{"formula": "F5 Mg1 Mo1", "sg": "P21/c", "xc": "r2SCAN+U", "b-axis hole effective mass [m_e]": 16, "mh* at 8° from [101] [m_e]": 19, "mh* at 16° from [10−1] [m_e]": 38}
{"formula": "Al1 Hf2 Pt2 Sb1", "sg": "I-42d", "xc": "r²SCAN", "basal-plane hole effective mass [m_e]": 1.0, "hole effective mass along the c axis [m_e]": 1.1}
{"formula": "Bi1 Fe2 O6 Sc1", "sg": "R3", "xc": "r2SCAN+U", "basal-plane hole effective mass [m_e]": 2.6, "hole effective mass along the c axis [m_e]": 2.2}
{"formula": "Fe1 La1 O6 Ru1 Sr1", "sg": "Pc", "xc": "r2SCAN+U", "valence-band hole effective mass at an angle of 2° to the reciprocal axis c* [m_e]": 1.2, "hole eff. mass (2° from a) [m_e]": 18}
{"formula": "O2 Zr1", "sg": "Pnma", "xc": "r²SCAN", "b-axis hole effective mass [m_e]": 1.4, "hole effective mass along the c axis [m_e]": 3.0, "hole effective mass along [100] [m_e]": 3.2}
{"formula": "Br1 La2 S5 Sb1", "sg": "Pnma", "xc": "r²SCAN", "b-axis hole effective mass [m_e]": 0.64, "hole effective mass along [100] [m_e]": 7.7, "hole effective mass along the c axis [m_e]": 9.9}
{"formula": "C13H15FN2O2", "sg": "C2/c", "xc": "r2SCAN+rVV10", "effective hole mass along a direction tilted 9° from the c axis [m_e]": 4.7, "m* of holes at 9° from the normal to (100) [m_e]": 14, "b-axis hole effective mass [m_e]": 28}
{"formula": "Cl1 Ga1 Hg1 Te1", "sg": "P3m1", "xc": "r2SCAN+rVV10", "basal-plane hole effective mass [m_e]": 1.1, "hole effective mass along the c axis [m_e]": 1.0}
{"formula": "N2 O1", "sg": "Pnma", "xc": "r2SCAN+rVV10", "hole effective mass along the c axis [m_e]": 2.1, "b-axis hole effective mass [m_e]": 6.6}
{"formula": "Br2 Ge2 O1", "sg": "C2/m", "xc": "r2SCAN+rVV10", "mh* at 8° from [10−1] [m_e]": 0.29, "b-axis hole effective mass [m_e]": 1.4, "mh* at 25° from [101] [m_e]": 6.8}
{"formula": "As6 Ba5 Sn2", "sg": "Pbam", "xc": "r2SCAN+rVV10", "hole effective mass along the c axis [m_e]": 0.21, "hole effective mass along [100] [m_e]": 3.1, "b-axis hole effective mass [m_e]": 3.2}
{"formula": "Br3 Hg3 Sb1", "sg": "Pm", "xc": "r2SCAN+rVV10", "b-axis hole effective mass [m_e]": 0.066, "hole effective mass along the c axis [m_e]": 1.3, "hole effective mass along a* [m_e]": 4.5}
{"formula": "H4 S1 Tm2", "sg": "R-3m", "xc": "r²SCAN", "basal-plane hole effective mass [m_e]": 0.099, "hole effective mass along the c axis [m_e]": 1.4}
{"formula": "La1 N1 O2 Ti1", "sg": "P1", "xc": "r²SCAN", "mh* (18° from b) [m_e]": 0.43, "m* of holes at 18° from the normal to (100) [m_e]": 0.54}
{"formula": "Cd1 Cs1 Cu1 O2", "sg": "P2/c", "xc": "r²SCAN", "effective hole mass along a direction tilted 2° from the c axis [m_e]": 1.6, "b-axis hole effective mass [m_e]": 2.4, "m* of holes at 2° from the normal to (100) [m_e]": 10}
{"formula": "C12H9NO4", "sg": "P-1", "xc": "r2SCAN+rVV10", "mh* at 3° from [01−1] [m_e]": 11, "mh* at 25° from [1−1−1] [m_e]": 48}